DFT results

| crystal | system | method | remark | result |
|---|---|---|---|---|
| InGaZnO4 (amorphous, low density, 5.53 g/cm³) | O atom (bonded to 2 Ga and 1 Zn; 2.84 Å from the defect) at an O vacancy holding one H (charge +1; as H on metal; the missing O was bonded to 3 In and 1 Ga; nearest metals Ga at 1.9 Å, In at 2.3 Å, In at 2.4 Å, In at 2.5 Å and In at 3.0 Å) | HSE06 on r²SCAN geometries | such values missed their lab check; a learned potential made the glass | nuclear quadrupole coupling constant C_Q of ¹⁷O 5.00 MHz |
| a-InGaZnO (In:Ga:Zn = 5:1:6) | O atom (bonded to 4 Zn at 1.89 to 2.09 Å), undefected host, quenched structure no. 3 | r²SCAN | such values missed their lab check; a learned potential made the glass | nuclear quadrupole coupling constant C_Q of ¹⁷O -2.83 MHz; asymmetry parameter η of the electric field gradient tensor 0.55 |
| amorphous In-Ga oxide (In:Ga = 1:1) | O atom (bonded to 3 In and 1 Ga; 3.94 Å from the defect) at interstitial H (charge -1; as H on metal; nearest metals In at 1.8 Å, Ga at 2.1 Å, In at 2.3 Å, Ga at 3.3 Å and In at 3.4 Å) | LAK on r²SCAN geometries | such values missed their lab check; a learned potential made the glass; usually not the lowest form at this charge; the sign means little, as η is near 1 | nuclear quadrupole coupling constant C_Q of ¹⁷O -1.77 MHz |
| amorphous In-Ga-Zn oxide (In:Ga:Zn = 2:1:3) | O atom (bonded to 1 In and 3 Zn; 3.90 Å from the defect) at interstitial H (charge +1; as a hydroxyl; nearest metals Zn at 2.3 Å, Zn at 2.3 Å, Zn at 2.7 Å, Zn at 2.7 Å and Ga at 2.8 Å) | LAK on r²SCAN geometries | such values missed their lab check; a learned potential made the glass | nuclear quadrupole coupling constant C_Q of ¹⁷O -2.10 MHz |